Simulation summary

| Formula | Case | Method | Remark | ¹⁷O quadrupolar coupling constant C_Q [MHz] |
|---|---|---|---|---|
| InGaZnO₄ quenched into the amorphous state at 270 K ps⁻¹ | O atom (bonded to 1 In, 2 Ga and 1 Zn; 3.21 Å from the defect) at an O vacancy (charge 0; the missing O was bonded to 1 In and 2 Zn; nearest metals Zn at 1.4 Å, In at 1.7 Å, Zn at 1.8 Å, In at 3.2 Å and Zn at 3.5 Å) | HSE06 on r²SCAN geometries | such values missed their lab check; a learned potential made the glass; the structure isn't a minimum in HSE06 | 2.64 |